DFT results

hydrogen interstitial close to the amorphous Al2O3/amorphous InGaZn4O7 interface, d = 3.9 Å from interface 2 into a-InGaZn4O7, bonding: 1 O (q = +1), 1 In + 1 Zn (q = -1) by TASK (remark: one site in one model; one charge is only metastable; includes a wider rearrangement of the stack; its depth differs with its charge; the same calculation in HSE06 missed its lab check) -> Fermi level above the amorphous InGaZn4O7 VBM at which charge states +1 and 0 have equal formation energy 4.01 eV
oxygen interstitial close to the amorphous HfO2/amorphous InGaZn4O7 interface, d = 1.2 Å from interface 1 into a-HfO2, bonding: 2 O (q = +2), 2 Hf + 1 Zn (q = -2) by TASK (remark: one site in one model; the glass itself may hold the carrier; the defect moves or rebonds away from this site; its depth differs with its charge; the same calculation in HSE06 missed its lab check) -> Fermi level above the amorphous InGaZn4O7 VBM at which charge states +2 and 0 have equal formation energy 0.11 eV